Simulation summary

| formula | system | method | remark | isotropic hyperfine coupling constant of ¹⁷⁷Hf [MHz] | ¹⁷⁷Hf anisotropic hyperfine parameter b (A∥ = a + 2b) [MHz] |
|---|---|---|---|---|---|
| monoclinic hafnium oxide | pair made of an O self-interstitial and Ti at the Hf position, charge +1, spin 1/2, about C1 symmetry, nucleus: Hf with 8 O at 2.08 to 2.35 Å, 2.17 Å from the atom with the most spin | DFT-HSE06 | the isotropic part lacks core polarization | -16.3 | -0.42 |